DFT results

AlSiCN (P3m1), Bi substituting for Si, 1 in 18; TM; net spin magnetic moment per cell: 1 μ_B; maximum spin magnetic moment on a single atom: 0.171 μ_B
Ag4Cl3Br (I-42m), tellurium dopant on a chlorine site (site 2 of 2), 1 in every 12 substituted; r2SCAN+D3(BJ)-ATM (remark: doubtful); net spin magnetic moment per cell: 0.333 μ_B; maximum spin magnetic moment on a single atom: 0.096 μ_B
Zr6CrN7 (R-3m), neutral zirconium vacancy defect (site 2 of 3), 42-atom host supercell; HSE12s (remark: doubtful); net spin magnetic moment per cell: 7.612 μ_B
K5PtAuO2 (P4/mmm), neutral hydrogen interstitial, 36-atom host supercell; BLYP (remark: doubtful); net spin magnetic moment per cell: 0.001 μ_B; maximum spin magnetic moment on a single atom: 0.000 μ_B
YTaN2O (Pmc2_1), neutral yttrium vacancy defect, 40-atom host supercell; DFT (LDA) (remark: doubtful: the moment doesn't fit the electron count, so bands are partly filled on this k-mesh); net spin magnetic moment per cell: 1.89 μ_B; maximum spin magnetic moment on a single atom: 0.328 μ_B
FeSeS (P2_1/c), antimony dopant on a sulfur site, 1 in every 8 substituted; DFT-PBEsol (remark: doubtful); net spin magnetic moment per cell: 0.157 μ_B; maximum spin magnetic moment on a single atom: 0.060 μ_B
Ca5CoO6 (C2/m), neutral hydrogen interstitial, 36-atom host supercell; DFT-PBEsol; net spin magnetic moment per cell: 8 μ_B; maximum spin magnetic moment on a single atom: 2.440 μ_B
zirconium triselenide (ZrSe3) (P2_1/m), molybdenum dopant on a zirconium site, 1 in every 12 substituted; DFT (LDA) (remark: doubtful: the moment doesn't fit the electron count, so bands are partly filled on this k-mesh); net spin magnetic moment per cell: 0.831 μ_B; maximum spin magnetic moment on a single atom: 0.704 μ_B
reidite (zirconium orthosilicate) (I4_1/a), gold dopant on a zirconium site, 1 in every 8 substituted; DFT-PBEsol; net spin magnetic moment per cell: 1 μ_B; maximum spin magnetic moment on a single atom: 0.370 μ_B
CaMg2MnSe4 (Fmmm), neutral calcium vacancy defect, 32-atom host supercell; DFT (LDA); net spin magnetic moment per cell: 0.000 μ_B; maximum spin magnetic moment on a single atom: 4.543 μ_B
YSiTe3 (P-31m), antimony dopant on a tellurium site, 1 in every 18 substituted; rVV10 (remark: doubtful); net spin magnetic moment per cell: 0.260 μ_B; maximum spin magnetic moment on a single atom: 0.049 μ_B
In7GaP7Sb (Cm), neutral indium vacancy defect (site 5 of 7), 32-atom host supercell; MS-PBEl (remark: doubtful: the moment doesn't fit the electron count, so bands are partly filled on this k-mesh); net spin magnetic moment per cell: 1.998 μ_B; maximum spin magnetic moment on a single atom: 0.272 μ_B
HfTiBr6 (P-31m), neutral Hf interstitial, 24-atom cell; HSE06+D3(BJ); net spin magnetic moment per cell: 4 μ_B; maximum spin magnetic moment on a single atom: 1.383 μ_B
Ba3Zr2PbO9 (P-3m1), scandium dopant on a zirconium site, 1 in every 6 substituted; DFT (r2SCAN); net spin magnetic moment per cell: 1 μ_B; maximum spin magnetic moment on a single atom: 0.075 μ_B
Ga3Al5As6Sb2 (Cm), tin dopant on an antimony site (next to 3 Al and 1 Ga), 1 in every 6 substituted; DFT (r2SCAN) (remark: doubtful: the moment doesn't fit the electron count, so bands are partly filled on this k-mesh); net spin magnetic moment per cell: 0.555 μ_B; maximum spin magnetic moment on a single atom: 0.072 μ_B
ZnGaAlS4 (I-4), Au substituting for Zn, 1 in 5; SCAN+rVV10; net spin magnetic moment per cell: 1 μ_B; maximum spin magnetic moment on a single atom: 0.303 μ_B
Sr2TeBr2 (R-3m), neutral tellurium-on-bromine antisite defect, 35-atom host supercell; BLYP+D3; net spin magnetic moment per cell: 1 μ_B; maximum spin magnetic moment on a single atom: 0.693 μ_B
Hf4S2Se5Te (Pm), neutral tellurium vacancy defect, 48-atom host supercell; rMS-RPBEl (remark: doubtful); net spin magnetic moment per cell: 0.359 μ_B; maximum spin magnetic moment on a single atom: 0.061 μ_B
In3GaAl3N7 (Cm), cadmium dopant on an indium site (site 1 of 3), 1 in every 6 substituted; DFT (LDA) (remark: doubtful: the moment doesn't fit the electron count, so bands are partly filled on this k-mesh); net spin magnetic moment per cell: 0.536 μ_B; maximum spin magnetic moment on a single atom: 0.195 μ_B
La2Mo2O7 (I41/amd), Cl substituting for O (next to 2 Mo), 1 in 28; HISS; net spin magnetic moment per cell: 17 μ_B; maximum spin magnetic moment on a single atom: 1.632 μ_B
ZrO2 (P42/nmc), Ga substituting for Zr, 1 in 8; DFT (r2SCAN); net spin magnetic moment per cell: 1 μ_B; maximum spin magnetic moment on a single atom: 0.116 μ_B
nickel orthogermanate (Ni2GeO4) (Fd-3m), selenium dopant on a nickel site, 1 in every 8 substituted; DFT (r2SCAN); net spin magnetic moment per cell: 14 μ_B; maximum spin magnetic moment on a single atom: 1.688 μ_B
Ga8P5As3 (P3m1), germanium dopant on a gallium site (site 2 of 8), 1 in every 24 substituted; hybrid DFT (HSE06) (remark: doubtful); net spin magnetic moment per cell: 0.500 μ_B; maximum spin magnetic moment on a single atom: 0.059 μ_B
ZnIn3AsSe4 (P1), hafnium dopant on an indium site (site 2 of 3), 1 in every 12 substituted; r2SCAN+D3(BJ)-ATM (remark: doubtful: the moment doesn't fit the electron count, so bands are partly filled on this k-mesh); net spin magnetic moment per cell: 0.889 μ_B; maximum spin magnetic moment on a single atom: 0.326 μ_B
Ga3PAsSb (P-4m2), tin dopant on an arsenic site, 1 in every 4 substituted; DFT (r2SCAN) (remark: doubtful); net spin magnetic moment per cell: 0.111 μ_B; maximum spin magnetic moment on a single atom: 0.017 μ_B
HCrO2 (Cc), neutral oxygen vacancy defect (site 1 of 2), 32-atom host supercell; DFT (r2SCAN); net spin magnetic moment per cell: 0.000 μ_B; maximum spin magnetic moment on a single atom: 2.523 μ_B
FePd2O6, nickel dopant on a palladium site in a sheet, 1 in every 8 substituted; hybrid DFT (HSE06); net spin magnetic moment per cell: 8 μ_B; maximum spin magnetic moment on a single atom: 2.080 μ_B
Cu2ZnSnSe4 (I-42m), Co substituting for Cu, 1 in 8; PBEsol+SOC (remark: doubtful: the moment doesn't fit the electron count, so bands are partly filled on this k-mesh); net spin magnetic moment per cell: 2.369 μ_B; maximum spin magnetic moment on a single atom: 1.925 μ_B; magnitude of the largest atomic orbital magnetic moment: 0.216 μ_B
Mg3RuO6 (R-3), iron dopant on a ruthenium site (site 2 of 2), 1 in every 4 substituted; HISS; net spin magnetic moment per cell: 8 μ_B; maximum spin magnetic moment on a single atom: 3.003 μ_B
beta-lutetium disilicate, manganese dopant on a lutetium site, 1 in every 6 substituted; Hartree-Fock; net spin magnetic moment per cell: 4 μ_B; maximum spin magnetic moment on a single atom: 3.723 μ_B
scheelite-type ScVO4 (I41/a), Cd substituting for V, 1 in 4; DFT-PBEsol; net spin magnetic moment per cell: 1 μ_B; maximum spin magnetic moment on a single atom: 0.602 μ_B
MgVO2 (I41/amd), Sr substituting for Mg, 1 in 8; DFT-PBEsol (remark: doubtful); net spin magnetic moment per cell: 0.125 μ_B; maximum spin magnetic moment on a single atom: 2.099 μ_B